Simulation summary

r2SCAN on HSE06 geometries predicts that Ag incorporated on the Al sublattice in wurtzite AlN (charge -1, spin 1/2, about C3v symmetry, nucleus: Al with 4 N at 1.89 to 1.91 Å, 7.09 Å from the atom with the most spin) (remark: the isotropic part lacks core polarization) has a ²⁷Al Fermi contact coupling A_iso of 8.53 MHz and a ²⁷Al anisotropic hyperfine constant b (A∥ = a + 2b) of 1.15 MHz.